Computed values

RhCo6Pt (P-6m2, No. 187) | r²SCAN+rVV10 | magnetic moment 1.56 μB/atom
La2FeScSe6 (Fm-3m, No. 225) | r2SCAN (remark: doubtful) | magnetic moment 0.10 μB/atom
MnGaAl3 (Imma, No. 74), spins ferromagnetic | PBEsol | magnetic moment 0.11 μB/atom
CeCuHf2N4 (Cmcm, No. 63) | PBEsol+SOC | magnetic moment 0.04 μB/atom
Ni5Cu7 (P3m1, No. 156), +1.2% biaxial strain in the (0001) plane | vdW-DF2 | magnetic moment 0.00 μB/atom
V2Pt3S4Se6 (P3m1, No. 156), -0.75% biaxial strain in the (0001) plane | rev-vdW-DF2 | magnetic moment 0.16 μB/atom
Cr2Co3 (I4/mmm, No. 139), at 10 GPa | r2SCAN (remark: doubtful) | magnetic moment 0.48 μB/atom
Co4PtNi3 (C2/m), -0.75% biaxial strain in the (100) plane | r2SCAN | magnetic moment 1.23 μB/atom
TiMnCo4 (F-43m, No. 216), -1.5% biaxial strain in the (001) plane | AM05 | magnetic moment 1.22 μB/atom
TaMoFe4 (P-3m1, No. 164), +2.4% biaxial strain in the (0001) plane, other dimensions held | r2SCAN | magnetic moment 1.50 μB/atom
NaAc2FeSe6 (Fm-3m) | PBEsol+SOC | magnetic moment 0.24 μB/atom
BaEuAg2Cu2Ge4 (C222, No. 21), +2% uniaxial strain along [001] | r2SCAN | magnetic moment 0.68 μB/atom
Ti8Co3Cu5 (P4mm, No. 99) | PBEsol | magnetic moment 0.07 μB/atom
NiV2MoO6 (R3) | r2SCAN (remark: not the ground state) | magnetic moment 0.20 μB/atom
CrGaB2O6 (R-3), spins up-up-down | TASK | magnetic moment 0.10 μB/atom
MnIr3Al2 (P-3m1, No. 164), at 5 GPa | PBEsol+SOC | magnetic moment 0.67 μB/atom